optB88-vdW on rev-vdW-DF2 geometries gives an ordered monolayer of the thiol C11H25NS (R-SH → RS* + H*, R = 11-aminoundecyl, H* on a surface anion) on alpha-phase Al2O3 with a clean exposed (0001) plane (remark: this kind of calculation missed its lab check) a grafting density σ with minimum energy per molecule (σ = 2.56, 3.41 or 5.11) of 5.11 molecules/nm². rev-vdW-DF2 gives an ordered monolayer of the thiol C6H5F9S (R-SH → RS* + ½ H2, R = 1H,1H,2H,2H-perfluorohexyl) on clean Cu(111) (remark: this kind of calculation missed its lab check; without the metal adatoms that real thiolates bind) a grafting density σ with minimum energy per molecule (σ = 2.6, 3.04 or 3.64) of 3.04 molecules/nm². rev-vdW-DF2 predicts that an ordered monolayer of the carboxylic acid C5H10O2 (R-COOH → RCOO* + H*, R = butyl, H* on a surface anion) on adsorbate-free monoclinic HfO2(-111) surface (remark: this kind of calculation missed its lab check) has a grafting density that minimizes the energy per molecule (candidates 2.29 and 4.58) of 2.29 molecules/nm². r²SCAN+rVV10 on rev-vdW-DF2 geometries predicts that an ordered monolayer of the carboxylic acid C5H10O2 (R-COOH → RCOO* + ½ H2, R = butyl) on clean Mo(110) (remark: this kind of calculation missed its lab check; at one density or more, a carboxylate has bent over, and binds through its carbon too) has a grafting density σ with minimum energy per molecule (σ = 3.58, 4.09 or 4.77) of 3.58 molecules/nm². rev-vdW-DF2 gives an ordered monolayer of the phosphonic acid C4H11O3P (R-PO(OH)2 → RPO3H* + H*, R = butyl, H* on a surface anion) on bare monoclinic WO3(001) (remark: this kind of calculation missed its lab check; at one density or more, protons moved, so the layer isn't quite the equation's product) a grafting density that minimizes the energy per molecule (candidates 1.84 and 3.69) of 1.84 molecules/nm².